Calculated properties

Compound & Symmetry & Case & Functional & Remark & Result \\
\hline
PtNiAl$_{3}$ & - & (11-20) film, around 8 angstroms thick, outermost aluminum swapped out for cobalt & PBE & doubtful & N(E) within ~0.2 eV of E$_{F}$ 0.836 states/eV per atom \\
HfNbC$_{2}$ & - & (11-20) film, roughly 8 Å in thickness, a {110} face of the cubic parent, outermost niobium substituted with tungsten & PBE & - & N(E) within ~0.2 eV of E$_{F}$ 0.347 states/eV per atom \\
Ta2NbC3 & P-3m1 & - & r2SCAN & - & N(E) within ~0.2 eV of E$_{F}$ 0.292 states/eV per atom \\
HfTa & R-3m & (11-20) surface, 9.1 Å film & PBE & - & N(E) within ~0.2 eV of E$_{F}$ 1.273 states/eV per atom \\
MgPt2Al & P21 & (001) surface, 10.0 Å film & PBEsol & doubtful & N(E) within ~0.2 eV of E$_{F}$ 0.402 states/eV per atom \\
TiCu & - & (100) film, about 8 Å thick & SCAN & - & N(E) within ~0.2 eV of E$_{F}$ 0.866 states/eV per atom \\
PdNiGe$_{2}$ (100) surface & Pmn2$_{1}$, no. 31 & 3.5 Å thick film & PBEsol & - & N(E) within ~0.2 eV of E$_{F}$ 0.597 states/eV per atom \\
WGeSi & Cmmm & (100) surface, 4.7 Å film & PBE & - & N(E) within ~0.2 eV of E$_{F}$ 0.789 states/eV per atom \\
Cu$_{3}$Zn (11$\bar{2}$0) surface & R$\bar{3}$m, no. 166 & 7.6 Å thick film & WC & - & N(E) within ~0.2 eV of E$_{F}$ 0.294 states/eV per atom \\
IrNiGeSi (010) surface & Pmc2$_{1}$, no. 26 & 5.9 Å thick film & rev-vdW-DF2 & doubtful & N(E) within ~0.2 eV of E$_{F}$ 0.559 states/eV per atom \\
AgSe & F-43m & (110) surface, 8.4 Å film & PBE & - & N(E) within ~0.2 eV of E$_{F}$ 0.916 states/eV per atom \\
TiVO$_{4}$ & I$\bar{4}$m2, no. 119 & - & PBE & - & N(E) within ~0.2 eV of E$_{F}$ 0.549 states/eV per atom; spin polarisation near the Fermi level 95.44 %; maximum local spin moment 0.977 μ_B \\
zirconium nitride (10$\bar{1}$0) surface & P6$_{3}$/mmc, no. 194 & 11.0 Å thick film & PBEsol & - & N(E) within ~0.2 eV of E$_{F}$ 0.395 states/eV per atom \\
BiCrS$_{2}$Br$_{2}$ & Pmm2, no. 25 & - & LDA & - & N(E) within ~0.2 eV of E$_{F}$ 0.265 states/eV per atom; spin polarisation near the Fermi level 99.92 %; maximum local spin moment 3.342 μ_B \\
Al$_{5}$N$_{2}$P$_{2}$As & R3m, no. 160 & - & RPBE & - & N(E) within ~0.2 eV of E$_{F}$ 0.066 states/eV per atom \\
Ti$_{2}$Ni$_{2}$GeSi (010) surface & P2$_{1}$/m, no. 11 & 3.7 Å thick film & r2SCAN & - & N(E) within ~0.2 eV of E$_{F}$ 0.751 states/eV per atom \\
rutile WO2 & P42/mnm & (001) surface, 8.0 Å film & PBEsol & - & N(E) within ~0.2 eV of E$_{F}$ 0.478 states/eV per atom \\
B2 cobalt aluminide (110) surface & - & 12.1 Å thick film & PBE & - & N(E) within ~0.2 eV of E$_{F}$ 0.540 states/eV per atom \\
gold & Fm$\bar{3}$m, no. 225 & - & PBEsol & - & N(E) within ~0.2 eV of E$_{F}$ 0.284 states/eV per atom; Fermi-surface average of v$_{F}$ 13.36 10⁵ m/s \\
Pt2Mo-type VNi$_{2}$ (010) surface & - & 8.8 Å thick film & optB86b-vdW & - & N(E) within ~0.2 eV of E$_{F}$ 1.270 states/eV per atom \\
MnP-type nickel monosilicide (001) surface & - & 11.0 Å thick film & vdW-DF-cx & - & N(E) within ~0.2 eV of E$_{F}$ 0.377 states/eV per atom \\
B19 MoIr (001) surface & - & 19.2 Å thick film & PBEsol & - & N(E) within ~0.2 eV of E$_{F}$ 0.786 states/eV per atom \\
Cu & Fm-3m & - & PBE & - & N(E) within ~0.2 eV of E$_{F}$ 0.294 states/eV per atom; Fermi-surface average of v$_{F}$ 11.04 10⁵ m/s \\
IrPt (100) surface & C2/m, no. 12 & 9.0 Å thick film & rev-vdW-DF2 & - & N(E) within ~0.2 eV of E$_{F}$ 1.470 states/eV per atom \\
MnP-type nickel germanide (001) surface & - & 5.8 Å thick film & PBE & - & N(E) within ~0.2 eV of E$_{F}$ 0.514 states/eV per atom \\
PdZrWS$_{6}$ & Cm, no. 8 & sheet, 2L & PBE+D3(BJ) & - & N(E) within ~0.2 eV of E$_{F}$ 0.191 states/eV per atom \\
NbWMo (100) surface & Fmm2, no. 42 & 8.0 Å thick film & PBE & - & N(E) within ~0.2 eV of E$_{F}$ 1.026 states/eV per atom \\
CaNi2Si & P63/mmc & (10-10) surface, 3.4 Å film & LDA & doubtful: the k-mesh, or the interpolation on it, may be too coarse & N(E) within ~0.2 eV of E$_{F}$ 0.759 states/eV per atom \\
LaFeSi & P4/nmm & (100) surface, 12.1 Å film & PBE & doubtful & N(E) within ~0.2 eV of E$_{F}$ 1.183 states/eV per atom \\
LaBi$_{2}$ (110) surface & Cmce, no. 64 & 9.2 Å thick film & vdW-DF-cx & - & N(E) within ~0.2 eV of E$_{F}$ 0.713 states/eV per atom \\
tin carbide (11$\bar{2}$0) surface & P3m1, no. 156 & 7.2 Å thick film & PBE & doubtful & N(E) within ~0.2 eV of E$_{F}$ 0.115 states/eV per atom \\
PdNiSi (11$\bar{2}$0) surface & P3m1, no. 156 & 5.9 Å thick film & PBEsol & - & N(E) within ~0.2 eV of E$_{F}$ 0.559 states/eV per atom \\